{"formula": "WAl₈", "sg": "I4/mmm", "case": "(001)-plane biaxial strain: +1%", "xc": "rev-vdW-DF2", "density of electronic states g(E) within roughly 0.2 eV on either side of the Fermi level [states/eV per atom]": 0.485}
{"formula": "Cd₂Zn₅Te₇", "sg": "R3m", "case": "(0001)-plane biaxial strain: +1%", "xc": "PET-OMAD-S (machine-learned potential)", "strain energy [meV/atom]": 1.663, "avg. in-plane stress (+ = tension) [GPa]": 0.867}
{"formula": "Ga4Si3GeO14", "sg": "R-3m", "xc": "MACE-MPA-0 (machine-learned potential)", "bulk modulus K [GPa]": 219}
{"formula": "Rb2PdH6", "sg": "Fm-3m", "case": "-1% biaxial strain in the (001) plane", "xc": "GW (G0W0@r2SCAN)", "computed smallest valence-to-conduction band gap at the same k-point [eV]": 6.139}
{"formula": "Nb₂Ta₃Mo₄", "sg": "P3̄m1", "xc": "TM", "density of electronic states g(E) within roughly 0.2 eV on either side of the Fermi level [states/eV per atom]": 0.779}
{"formula": "VW₇", "sg": "P4/mmm", "xc": "OFR2", "density of electronic states g(E) within roughly 0.2 eV on either side of the Fermi level [states/eV per atom]": 0.378}
{"formula": "YMn₂P₂", "sg": "I4/mmm", "xc": "DFT-PBEsol", "formation energy [eV per atom]": -1.05}
{"formula": "MgHg₂ZnTe₄", "sg": "P4̄m2", "xc": "r2SCAN+rVV10+SOC", "effective mass of electrons [mₑ]": 0.06}
{"formula": "PdCu", "sg": "Pnma", "xc": "DFT-PBEsol", "remark": "doubtful", "density of electronic states g(E) within roughly 0.4 eV on either side of the Fermi level [states/eV per atom]": 0.783}
{"formula": "Ni5AuIn2", "sg": "I4/mmm", "xc": "optB88-vdW", "remark": "doubtful", "spin polarisation of the electronic states near the Fermi level [%]": -16.31}
{"formula": "C6H4S4", "sg": "P21/c", "case": "at 6 GPa", "xc": "r2SCAN+D3(BJ)", "unit-cell edge length a [angstrom]": 12.80, "b [angstrom]": 3.520, "c-axis length [angstrom]": 16.94, "theoretical density [g/cm³]": 2.224, "mean nearest-neighbor separation [angstrom]": 1.301, "distance from carbon to the closest atom in its first coordination shell [angstrom]": 1.075}
{"formula": "V₂Ir₅Mn", "sg": "Amm2", "case": "cell parameters taken from Ta₂Ir₅Mn", "xc": "BEEF-vdW", "density of electronic states g(E) within roughly 0.2 eV on either side of the Fermi level [states/eV per atom]": 0.777, "spin polarisation of the electronic states near the Fermi level [%]": -21.80, "maximum site-projected spin moment [Bohr magnetons]": 2.944}